Simulation summary

MgPbO2 (space group Amm2), -1.5% biaxial strain in the (010) plane, other dimensions held / GGA-PBE / hole mass (harmonic mean over directions): 0.627 m_e